Simulation summary

- TiNbWZn [P4mm]: r2SCAN mean interband ε2 from 800 to 2500 nm 38
- Al₈Co₄Y [I4/mmm, No. 139]: r2SCAN mean interband ε2 from 800 to 2500 nm 44
- BaPb3-type yttrium trialuminide: r2SCAN mean interband ε2 from 800 to 2500 nm 35
- Al₆HfLi [P4/mmm, No. 123]: r2SCAN mean interband ε2 from 800 to 2500 nm 32
- B₂GeHf₂Ru₅ [P4/mbm, No. 127]: r2SCAN mean interband ε2 from 800 to 2500 nm 20
- Ru2TiAl [P4/mmm]: r2SCAN mean interband ε2 from 800 to 2500 nm 14
- La₂RuSr [R3m, No. 160]: r2SCAN mean interband ε2 from 800 to 2500 nm 28
- HfPd₂Pt [I4/mmm, No. 139]: r2SCAN mean interband ε2 from 800 to 2500 nm 19
- La₂Sb [I4/mmm, No. 139]: r²SCAN+rVV10 mean interband ε2 from 800 to 2500 nm 22
- Rh₅Ti₆W [Cmmm, No. 65]: r2SCAN mean interband ε2 from 800 to 2500 nm 31
- Zr4GeP [P4/mcc]: r2SCAN mean interband ε2 from 800 to 2500 nm 34
- BMn₂Pd₆ [P4/mmm, No. 123]: r2SCAN mean interband ε2 from 800 to 2500 nm 34